CCSD(T)//ωB97X-D3(BJ) run on the gas-phase dissociation EtPO3H2 → CH3CHP(O)(OH)2 + H, parent molecule: ethylphosphonic acid (remark: not checked against measurements) finished: dissociation energy at 0 K = 4.23 eV
r2SCAN+rVV10//rev-vdW-DF2 run on Langmuir–Hinshelwood step cyclo[CCH(O)CH₂CH₂CHCH](a) + O(a) → cyclo[CCH(O)CH₂CHCHCH](a) + OH(a) over Ru(10-11) (remark: the same calculation in rev-vdW-DF2 missed its lab check) finished: activation energy Ea (reference: reactants adsorbed separately) = 1.53 eV
r2SCAN+rVV10 run on single Sb atom on freestanding monolayer h-BN with one N vacancy (remark: not checked against measurements) finished: penetration barrier from above, relative to the landing site = 6.63 eV, energy barrier for penetration through the sheet from below, measured from the landing site = 6.63 eV
RPBE//rev-vdW-DF2 run on Al–H bond scission of AlH* to Al* + H* over W(110) finished: forward activation barrier from the adsorbed reactant = 0.04 eV
HSE06 ΔSCF on r2SCAN geometries run on amorphous indium gallium zinc oxide with an atomic ratio of In:Ga:Zn = 2:1:1, In atom (with a share of the trapped electrons; neighbours O at 2.17 and 2.23 Å; nearest metal Ga at 3.01 Å; 3.64 Å from the defect) at an O vacancy holding one H (charge -1; as H on metal; the missing O was bonded to 1 In and 2 Ga; nearest metals Ga at 1.8 Å, In at 2.1 Å, Ga at 2.7 Å, In at 3.2 Å and Zn at 3.3 Å) (remark: not checked against measurements; a learned potential made the glass; it may ionize in a larger cell; metals trap two of the electrons, and in HSE06 such forms are almost never as stable as charge +1; includes a lasting rearrangement of the glass; without the cell's charged background, about 0.2 eV higher per unit of positive charge) finished: In 3d XPS binding energy shift vs. the mean over In atoms in the defect-free film = -0.94 eV
transition-state theory on rev-vdW-DF2//r2SCAN+rVV10 run on SiOCH model surface of methylated a-SiO₂ (2.8 Si-CH₃/nm², 1.4 OH/nm²), reaction O-H* + Ru(dmpd)2 → O-Ru(dmpd)* + Hdmpd (Ru(dmpd)2 = bis(2,4-dimethylpentadienyl)ruthenium) at a full inhibitor layer of (dimethylamino)trimethylsilane (bound by SiMe3(NMe2) + H* → SiC3H9* + C2H7N; 0.7 per nm²), 1.45 nm² supercell, gas pressure 10 Pa (remark: not checked against measurements; one patch of a glass that a learned potential made; the slab may have a lower form; with estimated vibrations) finished: activation energy of the reaction from the adsorbed state, from the local Arrhenius slope at 250 °C = 1.58 eV, log10 of the surface reaction rate constant relative to the adsorbed state, k in s⁻¹, T = 250 °C = -1.3, log kb (base 10, backward reaction, s⁻¹) at 250 °C = 7.8, kB T² d ln k_des/dT for the gaseous product at 250 °C = 0.86 eV, lg(k_des/s⁻¹) for gaseous product desorption, T = 250 °C = 11.6, lg of the reactive collision probability at the surface at 250 °C = -15.4
optB88-vdW//rev-vdW-DF2 run on the reaction C2H5* → CH3* + CH2* on Rh(111) (remark: not checked against measurements) finished: surface reaction energy ΔE, each adsorbate in its own cell = 0.26 eV
HSE06 on r2SCAN geometries run on amorphous In-Ga-Zn oxide (In:Ga:Zn = 5:1:3), In atom (bonded to 6 O; 2.94 Å from the defect) at interstitial H (charge -1; as H on metal; nearest metals Zn at 1.6 Å, Zn at 1.7 Å, Zn at 2.9 Å, In at 2.9 Å and Ga at 3.0 Å) (remark: such values missed their lab check, which had only other elements; a learned potential made the glass; usually not the lowest form at this charge) finished: ¹¹⁵In C_Q = 198 MHz
HSE06 on r2SCAN geometries run on underdense amorphous InGaZnO₄ of density 5.24 g/cm³, In atom (bonded to 5 O; to 4 O without the defect; 3.65 Å from the defect) at an O vacancy holding one H (charge -1; as H on metal; the missing O was bonded to 1 In, 1 Ga and 1 Zn; nearest metals Zn at 1.6 Å, Ga at 2.1 Å, In at 2.7 Å, In at 3.6 Å and In at 3.7 Å) (remark: such values missed their lab check, which had only other elements; a learned potential made the glass; metals trap two of the electrons, and in HSE06 such forms are almost never as stable as charge +1; includes a lasting rearrangement of the glass) finished: ¹¹⁵In C_Q = 383 MHz
HSE06 (partly with r2SCAN force constants) + T-matrix and Boltzmann transport run on zinc-blende GaP, point defect B_Ga, uncharged (remark: the same calculation in r2SCAN missed its lab check) finished: concentration of defects at which the phonon thermal conductivity at 300 K falls by 10% = 1.1e+19 per cm³, concentration of defects at which the phonon thermal conductivity at 300 K falls by 50% = 1.4e+20 per cm³
r2SCAN+rVV10 on r2SCAN geometries run on amorphous Si₃N₄ with one added In atom, average of the lowest-energy sites of the cells (remark: not checked against measurements; a learned potential made the glass; the guest binds to a flaw of the glass in some cells) finished: trap level Et − Ev (+2/+3) = 0.42 eV, trap level Et − Ev (+1/+2) = 0.43 eV
DFT (PBEsol) run on NH₂/NH-terminated β-Si₃N₄(0001) (6.0 NH₂ nm⁻², 6.0 NH nm⁻²), band of the antisymmetric N-C stretch of CH3 bonded to N (mixed with the rock of CH3 bonded to N; one mode per cell) at the reacting site after the step N-H* + HfCp(NMe2)3 → N-Hf(C5H5)(NMe2)2* + HNMe2, 1.5 nm² per periodic cell (remark: the product may have lower forms) finished: average bond length for the stretching mode = 1.445 Å